DFT results

According to HSE06 on r2SCAN geometries, an H atom (neighbours Zn at 1.67 Å (which has 3 O), Zn at 1.74 Å (3 O); nearest O at 2.90 and 2.92 Å) at an O vacancy holding one H (charge -1; as H on metal; the missing O was bonded to 1 Ga and 2 Zn; nearest metals Zn at 1.8 Å, Zn at 2.1 Å, Zn at 2.7 Å, Zn at 2.7 Å and Ga at 2.9 Å) in amorphous gallium zinc oxide with an atomic Ga:Zn ratio of 1:5 (remark: such values missed their lab check, which had only other elements; a learned potential made the glass; metals trap two of the electrons, and in HSE06 such forms are almost never as stable as charge +1) has an electric quadrupole coupling constant C_Q of the ²H nucleus of 0.052 MHz and an EFG tensor asymmetry of 0.57.
According to HISS, Mn on Si's site in zinc-blende SiGe (space group F-43m) (an ordered alloy, net spin 4 μB at charge -1 and 5 μB at charge -2) (remark: from an extrapolated curve; such barriers missed their lab check, and real ones can be far lower) has a classical barrier to hole trapping by the defect in charge state -2, from configuration-coordinate curves of 1.18 eV.
According to r2SCAN-D4//PBE0-D3(BJ), the gas-phase reaction Al(CH3)Cl2 → Al(CH3)Cl + Cl (remark: not checked against measurements) has a ΔrH(298 K) of 488.6 kJ mol⁻¹.
At the PBE0-D3(BJ) on r2SCAN+rVV10 geometries level, one CO molecule in borophosphosilicate glass (BPSG) with 3 B and 2 P atoms per 14 Si atoms (Si₂₈B₆P₄O₇₅ cell) (most stable location in one simulation box, center-to-nearest-atom distance in undisturbed glass: 3.03 Å, shortest O···O contact: 2.83 Å) (remark: not checked against measurements; the glass is a bond-switching model) shows a solution energy (relative to the free gas, negative if bound) of -0.27 eV.
According to HSE06 on r2SCAN geometries, a Ga atom (bonded to 4 O; 3.27 Å from the defect) at an O vacancy holding one H (charge -1; as H on metal; the missing O was bonded to 2 Ga and 1 Zn; nearest metals Ga at 1.9 Å, Zn at 1.9 Å, Ga at 2.4 Å, Zn at 3.2 Å and Ga at 3.3 Å) in amorphous gallium zinc oxide with an atomic Ga:Zn ratio of 1:1 (remark: such values missed their lab check; a learned potential made the glass; metals trap two of the electrons, and in HSE06 such forms are almost never as stable as charge +1) has a ⁷¹Ga C_Q of 14.0 MHz.
At the detailed balance with unit sticking on r2SCAN+rVV10//rev-vdW-DF2 level, atomic Br adsorbed on Si-terminated ZrSi2(021) (axes c < a < b) (remark: the same calculation in rev-vdW-DF2 missed its lab check on binding energies) shows a log10 k_des (s⁻¹) at 200 °C of -23.7, a log10 k_des (s⁻¹) at 300 °C of -17.1 and a log10 k_des (s⁻¹) at 400 °C of -12.5.
At the HSE06 on r2SCAN+rVV10 geometries level, tetragonal (P42/nmc) ZrO2 with Ti on 6.25% of the cation sites (clamped to the polar phase's (111) plane at -3% biaxial strain, in its own lowest orientation, one quasi-random Zr30Ti2O64 cell) (remark: not checked against measurements; the tetragonal cell is distorted, and is tetragonal only on average) shows a computed electronic band gap (counting any defect levels) of 5.07 eV.
At the r²SCAN level, a Rh-for-Si substitution (RhSi) in β-carborundum (most stable configuration of each charge state) (remark: the spin is unsure; not checked against measurements) shows a relaxation volume in charge state -1 with the Fermi level at the valence band maximum of 6.0 Å³, a relaxation volume (charge state -1, electron reservoir at the CBM) of 6.5 Å³, a biaxial strain coefficient of the defect formation energy ((001) plane, tensile positive), lowest value over all orientations, charge state -1, Fermi energy at the valence-band edge of -175 meV/%, a maximum dE_f/dε over defect orientations for biaxial tensile strain in the (001) plane, q = -1, EF at the VBM of -86 meV/%, a lowest slope of formation energy vs. tensile strain among defect orientations, uniaxial stress along [110], charge -1, Fermi level at the valence band maximum of -93 meV/% and a maximum strain derivative of the defect formation energy over orientations, uniaxial tension along [110], charge state -1, Fermi level at the VBM of -46 meV/%.
At the r²SCAN level, a Si–vacancy defect pair (SiHf–VO) in hafnium zirconate (space group Pc, monoclinic) (polar orthorhombic phase, Hf and Zr in alternate (001) planes, charge +2, on the O site with 2 Hf at 2.04 to 2.14 Å and 1 Zr at 2.17 Å, atom: O with 1 Si at 1.68 Å, 2 Zr at 2.24 to 2.74 Å and 1 Hf at 2.77 Å, 1.7 Å from the defect) shows a QTAIM atomic charge of O in the ground state of -1.53 e and a change in O Bader charge relative to the perfect crystal of -0.19 e.
According to HSE06, a Ti-for-Zr substitution (TiZr) in baddeleyite (zirconium(IV) oxide) (most stable configuration of each charge state) (remark: not checked against measurements) has a relaxation volume in charge state -1 with the Fermi level at the valence band maximum of -2.3 Å³ and a relaxation volume (charge state -1, electron reservoir at the CBM) of -1.8 Å³.
At the harmonic transition-state theory on r2SCAN+rVV10//rev-vdW-DF2 level, the reaction Ru(C2H5)Cp(CO)2* → Ru(CH3CH)Cp(CO)2* + H* on Ru(10-11) (remark: the same calculation in rev-vdW-DF2 missed its lab check on barriers) shows a decadic logarithm of the forward rate coefficient in s⁻¹ at 200 °C of 10.8, a decadic logarithm of the forward rate coefficient in s⁻¹ at 300 °C of 11.2, a decadic logarithm of the forward rate coefficient in s⁻¹ at 400 °C of 11.5, a log10 kb (s⁻¹ per site, unit coverages) at 300 °C of -3.9 and a log₁₀ of the surface reaction probability per collision from the gas phase at 300 °C of 0.0.
According to optB88-vdW//rev-vdW-DF2, decomposition of adsorbed CHNH to adsorbed CH and adsorbed NH on the Cu(111) surface (remark: the same calculation in rev-vdW-DF2 missed its lab check) has an Ea from the adsorbed reactant of 1.56 eV.
According to B3LYP-D4/C-PCM, the aqueous-phase germanium–silicon bond oxidation of Ge(OSiH₃)(SiH₃)₂-SiH₃ (a model cluster for SiGe covered by its native oxide) with peracetic acid as the oxidizer (3 more waters included explicitly, 1 mol dm⁻³ etchant, oxidation proceeds stepwise) (remark: this method missed its lab check; ωB97M-V's barriers for Ge and SiGe are far above those from measured etch rates) has a Gibbs free energy rise ΔG (25 °C, between the two barrier-defining points of ωB97M-V) of 72.6 kJ mol⁻¹.
According to LAK on r2SCAN geometries, a Zn atom (bonded to 4 O at 1.88 to 2.10 Å) in amorphous phase of In-Ga-Zn-O with 2:2:1 cation stoichiometry (defect-free quenched configuration #3) (remark: such values missed their lab check; a learned potential made the glass) has a ⁶⁷Zn quadrupolar coupling constant C_Q of -20.8 MHz.
At the PBEsol level, Pca2₁ HfO₂ with Gd on 12.5% and Nb on 12.5% of the cation sites (stress-free boundary conditions, one quasirandom Hf₂₄Gd₄Nb₄O₆₄ simulation cell, whole-cell polarization switching that swaps polar and spacer layers) (remark: not checked against measurements) shows an energy barrier for polarization reversal of 41.9 meV per formula unit, an end-point energy difference of the switching path (final minus initial) at fixed dopant arrangement of -7.5 meV per formula unit and a spontaneous polarisation along c, taken as half the switched charge of 52.9 μC/cm².
According to HSE06, an In-for-Cd substitution (InCd) in zincblende cadmium monosulfide (space group F4̄3m, cubic) (chemical potentials referenced to the elemental phases) (remark: not checked against measurements) has a formation energy (EF = Eg/2) of -0.40 eV, a most stable charge state with the Fermi level at midgap of 1 e and an energy of formation for net charge +1 with the electron chemical potential at the VBM of -1.46 eV.